A (100) slab of Tl2HgSnTe4 (I-42m, No. 121) (16.8 Å film) was studied in DFT (r2SCAN), where its electron affinity equals 4.60 eV.
InGaSb2 (Pmc21, No. 26) was studied in DFT (r2SCAN), where its lattice constant a equals 4.458 Å, its lattice constant b equals 7.754 Å and its lattice constant c equals 7.371 Å.
A (010) slab of SiGe (Cm, No. 8) (5.9 Å film, hydrogen-capped) was studied in DFT (r2SCAN), where its electron affinity equals 3.18 eV.
A nitrogen substitutional on oxygen (site 5 of 5) in MgZrTiO5 (Cmc21, No. 36) (3.33% N) was studied in DFT (r2SCAN) (remark: doubtful: the cells may be in different spin or electronic states, so their differences needn't come from the stated change), where its calculated widest gap near the Fermi level equals 1.677 eV and its calculated gap between filled and empty levels equals 1.098 eV.
Within r2SCAN-L, Au substituting for Cu in Ti2CuAl3 (P3m1) (1 in 4) is found to have a substitution energy of -0.60 eV.
SrSn4 (Cmcm, No. 63) was studied in hybrid DFT (HSE06), where its density of states within about 0.2 eV of the Fermi level equals 0.436 states/eV per atom.
A (001) slab of Nb2W8Mo (C2/m, No. 12) (6.8 Å film) was studied in DFT (r2SCAN), where its mean distance to the nearest neighbour equals 2.638 Å, its distance between the film's outermost nuclei equals 5.766 Å and its shortest distance between two atoms equals 2.580 Å.
A (110) slab of ScCuSnS3 (Cmc21, No. 36) (10.8 Å film) was studied in hybrid DFT (HSE06), where its calculated band gap equals 2.24 eV.
Pd2AuCu2 (C2/m, No. 12) was studied in DFT (r2SCAN), where its shortest distance between two atoms equals 2.596 Å.
A (001) slab of Mo2Rh2Pt5 (C2/m, No. 12) (15.6 Å film) was studied in DFT-PBEsol, where its surface energy equals 3.19 J/m2.
Within DFT (LDA), UMn4P2 (P42/mnm, No. 136) is found to have a density of states within about 0.4 eV of the Fermi level of 1.533 states/eV per atom.
Within hybrid DFT (HSE06), a (010) slab of BaPbHgO2Br2 (Cm, No. 8) (10.3 Å film) is found to have an electron affinity of 2.00 eV.